{"compound": "InGaZnO₄ (amorphous, quench rate = 270 K/ps)", "system": "O atom (bonded to 2 In, 1 Ga and 1 Zn; 3.18 Å from the defect) at an O vacancy holding one H (charge -1; as H on metal; the missing O was bonded to 2 In, 1 Ga and 1 Zn; nearest metals Ga at 1.8 Å, Zn at 1.9 Å, In at 2.3 Å, In at 3.5 Å and In at 3.6 Å)", "method": "HSE06 on r2SCAN geometries", "remark": "such values missed their lab check; a learned potential made the glass; metals trap two of the electrons, and in HSE06 such forms are almost never as stable as charge +1; includes a lasting rearrangement of the glass", "C_Q (e²qQ/h) of ¹⁷O [MHz]": 0.94}